Calculated properties

Compound, Space group, Theory, Result
Cs2SbBr6Cl, "Fm-3m, #225", r2SCAN+SOC, valence-band spin splitting 0.00 meV; valence-band spin-splitting coefficient α 0.00 eV Å; spin splitting of the conduction band 0.00 meV; spin-splitting parameter α of the conduction band 0.00 eV Å
LiHgOCl, "Pmma, #51", r2SCAN+SOC, valence-band spin splitting 0.00 meV; valence-band spin-splitting coefficient α 0.00 eV Å; spin splitting of the conduction band 0.00 meV; spin-splitting parameter α of the conduction band 0.00 eV Å
yttrium sesquioxide, "R-3c, #167", r2SCAN+SOC, valence-band spin splitting 0.00 meV; valence-band spin-splitting coefficient α 0.00 eV Å; spin splitting of the conduction band 0.00 meV; spin-splitting parameter α of the conduction band 0.00 eV Å
Mg(OTf)2, "R-3, #148", r2SCAN+SOC, valence-band spin splitting 0.00 meV; valence-band spin-splitting coefficient α 0.00 eV Å; spin splitting of the conduction band 0.00 meV; spin-splitting parameter α of the conduction band 0.00 eV Å
BaHfSi3O9, "P-6c2, #188", r2SCAN+SOC, valence-band spin splitting 4 meV; spin splitting of the conduction band 0.00 meV
C6H4ClNO3, "P21/c, #14", r2SCAN+SOC, valence-band spin splitting 0.00 meV; valence-band spin-splitting coefficient α 0.00 eV Å; spin splitting of the conduction band 0.00 meV; spin-splitting parameter α of the conduction band 0.00 eV Å
Cs2Mg2Po3, "C2/m, #12", r2SCAN+SOC, valence-band spin splitting 0.00 meV; valence-band spin-splitting coefficient α 0.00 eV Å; spin splitting of the conduction band 0.00 meV; spin-splitting parameter α of the conduction band 0.00 eV Å
Cs2Sr(SeO3)2, "R-3m, #166", r2SCAN+SOC, valence-band spin splitting 0.00 meV; valence-band spin-splitting coefficient α 0.00 eV Å; spin splitting of the conduction band 0.00 meV; spin-splitting parameter α of the conduction band 0.00 eV Å
K7BaLu2B15O30, R32, r2SCAN+SOC, valence-band spin splitting 9 meV; valence-band spin-splitting coefficient α 0.09 eV Å; spin splitting of the conduction band 0.00 meV
PtAgTlH6, "P312, #149", r2SCAN+SOC, valence-band spin splitting 280 meV; spin splitting of the conduction band 220 meV
LiGaBr4, P21/c, r2SCAN+SOC, valence-band spin splitting 0.00 meV; valence-band spin-splitting coefficient α 0.00 eV Å; spin splitting of the conduction band 0.00 meV; spin-splitting parameter α of the conduction band 0.00 eV Å
BaAl2Se2S2, "Cccm, #66", r2SCAN+SOC, valence-band spin splitting 0.00 meV; valence-band spin-splitting coefficient α 0.00 eV Å; spin splitting of the conduction band 0.00 meV; spin-splitting parameter α of the conduction band 0.00 eV Å
NaIBr3, "P-1, #2", r2SCAN+SOC, valence-band spin splitting 0.00 meV; valence-band spin-splitting coefficient α 0.00 eV Å; spin splitting of the conduction band 0.00 meV; spin-splitting parameter α of the conduction band 0.00 eV Å
C12H16Cl2O3S, "P-1, #2", r2SCAN+SOC, valence-band spin splitting 0.00 meV; valence-band spin-splitting coefficient α 0.00 eV Å; spin splitting of the conduction band 0.00 meV; spin-splitting parameter α of the conduction band 0.00 eV Å
RaGa2Br6, "R3, #146", r2SCAN+SOC, valence-band spin splitting 7 meV; spin splitting of the conduction band 0.00 meV
Pd(BF4)F, "C2/c, #15", r2SCAN+SOC, valence-band spin splitting 0.00 meV; valence-band spin-splitting coefficient α 0.00 eV Å; spin splitting of the conduction band 0.00 meV; spin-splitting parameter α of the conduction band 0.00 eV Å
Sr2PaP3, C2/m, r2SCAN+SOC, valence-band spin splitting 0.00 meV; valence-band spin-splitting coefficient α 0.00 eV Å; spin splitting of the conduction band 0.00 meV; spin-splitting parameter α of the conduction band 0.00 eV Å
Y2Te2S, "Ibam, #72", r2SCAN+SOC, valence-band spin splitting 0.00 meV; valence-band spin-splitting coefficient α 0.00 eV Å; spin splitting of the conduction band 0.00 meV; spin-splitting parameter α of the conduction band 0.00 eV Å
CsNa3U4Mo2O20, "P-1, #2", r2SCAN+SOC, valence-band spin splitting 0.00 meV; valence-band spin-splitting coefficient α 0.00 eV Å; spin splitting of the conduction band 0.00 meV; spin-splitting parameter α of the conduction band 0.00 eV Å
SrCaCdAs2, "Cmc21, #36", r2SCAN+SOC, valence-band spin splitting 8 meV; valence-band spin-splitting coefficient α 0.38 eV Å; spin splitting of the conduction band 0.00 meV
C28H26N4S4, "P-1, #2", r2SCAN+SOC, valence-band spin splitting 0.00 meV; valence-band spin-splitting coefficient α 0.00 eV Å; spin splitting of the conduction band 0.00 meV; spin-splitting parameter α of the conduction band 0.00 eV Å
Ti2Ni2InSb, I-42d, r2SCAN+SOC, valence-band spin splitting 0.00 meV; spin splitting of the conduction band 8 meV; spin-splitting parameter α of the conduction band 0.18 eV Å
Na2Mg3F8, "C2/m, #12", r2SCAN+SOC, valence-band spin splitting 0.00 meV; valence-band spin-splitting coefficient α 0.00 eV Å; spin splitting of the conduction band 0.00 meV; spin-splitting parameter α of the conduction band 0.00 eV Å
Sn3(PO4)F3, "R3, #146", r2SCAN+SOC, valence-band spin splitting 2 meV; spin splitting of the conduction band 51 meV
Sr2HTeF, "I-4m2, #119", r2SCAN+SOC, valence-band spin splitting 10 meV; spin splitting of the conduction band 0.00 meV
C21H14N2O2, "P-1, #2", r2SCAN+SOC, valence-band spin splitting 0.00 meV; valence-band spin-splitting coefficient α 0.00 eV Å; spin splitting of the conduction band 0.00 meV; spin-splitting parameter α of the conduction band 0.00 eV Å
CaBi2NiO6, "P21/c, #14", r2SCAN+SOC, valence-band spin splitting 0.00 meV; valence-band spin-splitting coefficient α 0.00 eV Å; spin splitting of the conduction band 0.00 meV; spin-splitting parameter α of the conduction band 0.00 eV Å
Na6SnI8, "Fm-3m, #225", r2SCAN+SOC, valence-band spin splitting 0.00 meV; valence-band spin-splitting coefficient α 0.00 eV Å; spin splitting of the conduction band 0.00 meV; spin-splitting parameter α of the conduction band 0.00 eV Å
Fr2LuAgF6, "Fm-3m, #225", r2SCAN+SOC, valence-band spin splitting 0.00 meV; valence-band spin-splitting coefficient α 0.00 eV Å; spin splitting of the conduction band 0.00 meV; spin-splitting parameter α of the conduction band 0.00 eV Å
CaMg3O4, Pmmm, r2SCAN+SOC, valence-band spin splitting 0.00 meV; valence-band spin-splitting coefficient α 0.00 eV Å; spin splitting of the conduction band 0.00 meV; spin-splitting parameter α of the conduction band 0.00 eV Å
AsCl11, "P-1, #2", r2SCAN+SOC, valence-band spin splitting 0.00 meV; valence-band spin-splitting coefficient α 0.00 eV Å; spin splitting of the conduction band 0.00 meV; spin-splitting parameter α of the conduction band 0.00 eV Å
SrMgPaN3, "P21/m, #11", r2SCAN+SOC, valence-band spin splitting 0.00 meV; valence-band spin-splitting coefficient α 0.00 eV Å; spin splitting of the conduction band 0.00 meV; spin-splitting parameter α of the conduction band 0.00 eV Å